compound; symmetry; system; lab value; method; remark; result
D022 VAl3; I4/mmm; (100) surface, 7.5 Å film; -; PBEsol; -; "mean NN distance 2.643 Å; height difference between the highest and lowest nuclei in the film 5.769 Å; shortest interatomic contact 2.580 Å"
As2GaIn2Sb(010) surface; Imm2; 19.3 Å thick film; -; WC; doubtful: it includes the strain energy of another functional's geometry; surface energy 0.56 J/m²
vacancy-ordered double perovskite Br6Rb2Sn(111) surface; Fm-3m; 19.1 Å thick film; -; PBEsol; doubtful: it includes the strain energy of another functional's geometry; surface energy 0.11 J/m²
GeS2Se2Sn; Pm; sheet, 2-layer; -; PBE+D3; doubtful; electron affinity χ 5.91 eV
HfS4Sn; P-3m1; neutral Sn(Hf), 24-atom simulation cell, with respect to the elemental phases; -; SevenNet-l3i5+D3(BJ) (machine-learned potential); -; ΔEf 3.69 eV
wurtzite GaN(10-10) surface; P6_3mc; 8.3 Å thick film; "GaN (P63mc): ionisation energy = 7.5 eV (p-type; sum of electron affinity and band gap)"; PBEsol; -; ionization potential (IP) 5.74 eV
Sr2MgB2S6; C2/m; (100) surface, 9.7 Å film; -; PBEsol; -; "mean NN distance 2.090 Å; height difference between the highest and lowest nuclei in the film 9.367 Å; shortest interatomic contact 1.762 Å"
BiSbSeTe2; R3m; sheet, 1 layer; -; PBE+D3(BJ); -; ΔEf -0.16 eV per atom
Pt2Mo-type Ni2V(010) surface; -; 3.5 Å thick film; -; PET-OMat-S (machine-learned potential); -; surface energy 2.81 J/m²
rocksalt ClNa(110) surface; -; 4.0 Å thick film; ClNa (Fm-3m): ionisation energy = 8.54 eV (photoelectric threshold); HSEsol; -; ionization potential (IP) 7.49 eV
MoTe4W; Cm; Cr(W), sublattice concentration 1/6; -; HSE06; doubtful; "calculated max. energy gap near EF 0.859 eV; calculated E_LUMO − E_HOMO 0.859 eV; total spin magnetic moment of the cell 0.000 μB; largest atomic spin magnetic moment 3.020 μB"
Pd2Co3NiO6; C2/m; (100) surface, 21.4 Å film; -; PBE; -; surface energy 1.00 J/m²
CGeSi2; R3m; -; -; PBE; -; "density of states within about 0.2 eV of the Fermi energy 0.231 states/eV per atom; average Fermi velocity 8.362 10⁵ m/s"
TaNb3V2C6; C2/m; -; -; PBEsol; -; V/N 10.3 Å³/atom
S2WZr; Pmm2; -; -; PBE; -; "density of states within about 0.4 eV of the Fermi energy 0.540 states/eV per atom; modulus of rigidity (Hill average) 88.73 GPa; Young's modulus E in the Hill approximation 227.3 GPa; ν (Hill average) 0.281"
Cd2S3Te2Zn3(11-20) surface; R3m; 4.2 Å thick film; -; PBE; -; "mean NN distance 2.412 Å; height difference between the highest and lowest nuclei in the film 3.252 Å; shortest interatomic contact 2.267 Å"
Ag2AlMg; Fm-3m; -; -; PET-MAD-S 1.6 (machine-learned potential); -; ΔEf -0.16 eV per atom
C4GeSi3Sn2; Cm; neutral Sn(Si) (next to 3 C), 30-atom supercell; -; PBEsol; -; "mean radial shift ⟨Δr⟩ of the defect's first neighbours (negative if inward) 0.220 Å; max. displacement of host atoms 0.221 Å"
O5Ta2; Cmmm; Ti(Ta), sublattice concentration 1/8; -; PBEsol; -; substitutional energy 1.75 eV
Ba5Si3; P4/ncc; As(Si) (next to 1 Si), sublattice concentration 1/12; -; r2SCAN; -; density of states within about 0.4 eV of the Fermi energy 0.474 states/eV per atom
MnP-type IrSi(100) surface; -; 11.1 Å thick film; -; rev-vdW-DF2; -; calculated band gap 0.00 eV
4H-Au(0001) surface; P6_3/mmc; 16.7 Å thick film; -; PBE; -; density of states within about 0.2 eV of the Fermi energy 0.323 states/eV per atom
CSZr(010) surface; C2/m; 7.2 Å thick film; -; PBE; -; density of states within about 0.4 eV of the Fermi energy 0.485 states/eV per atom
CHfNZr(11-20) surface; P3m1; 8.0 Å thick film; -; PET-MAD-S 1.6 (machine-learned potential); -; surface energy 3.00 J/m²